The (10-10) face of Sr6SiSn2 in P-62m (film 14.9 angstroms in thickness) was studied in HISS (remark: doubtful: it includes the strain energy of another functional's geometry), where its surface energy equals 0.61 J/m².
The (010) face of double perovskite MgLa2PtO6 (film 8.5 angstroms in thickness) was studied in r2SCAN meta-GGA, where its surface energy equals 1.61 J/m².
The (100) face of Sc3AsTe in P2_1/m (film 19.2 angstroms in thickness) was studied in HSE06 hybrid DFT (remark: doubtful: it includes the strain energy of another functional's geometry), where its surface energy equals 0.97 J/m².
The (010) face of Hf3TaNb2C6 in C2/m (film 4.8 angstroms in thickness) was studied in r²SCAN+SOC (remark: doubtful: it includes the strain energy of another functional's geometry), where its surface energy equals 3.66 J/m².
Within r2SCAN meta-GGA, the (100) surface of Mg5STe4 in I-4m2 (6.7 Å film) (remark: doubtful: the cells may differ in a second way, such as a distortion that only some of them made, so their differences needn't come from the stated change) is found to have a surface energy of 0.43 J/m².
The (010) surface of CdSbO2Cl in P21/m (10.0 Å film) was studied in vdW-DF3-opt1 (remark: doubtful: it includes the strain energy of another functional's geometry), where its surface energy equals 0.66 J/m².
Within PET-MAD-S 1.6 (machine-learned potential), the (10-11) face of Cu3Al2 in R-3m (film 4.7 angstroms in thickness) is found to have a surface energy of 1.46 J/m².
Within PET-MAD-S 1.6 (machine-learned potential), the (100) face of YRhBi2 in P4/nmm (film 9.0 angstroms in thickness) is found to have a surface energy of 0.65 J/m².
Within DFT-LDA, the (11-20) surface of MgZn2SSe2 in P3m1 (6.0 Å film) (remark: doubtful: it includes the strain energy of another functional's geometry) is found to have a surface energy of 0.54 J/m².
Within MACE-MPA-0 (machine-learned potential), the (100) face of Ga3Al2P5 in Imm2 (film 3.9 angstroms in thickness) is found to have a surface energy of 0.71 J/m².
Within HSE06 hybrid DFT, the (10-11) face of BaMg2Ag2Ga2 in R-3m (film 3.9 angstroms in thickness) (remark: doubtful: it includes the strain energy of another functional's geometry) is found to have a surface energy of 0.79 J/m².
Within SevenNet-0 (machine-learned potential), the (100) surface of Ni7Zn3 in C2/m (12.4 Å film) is found to have a surface energy of 1.61 J/m².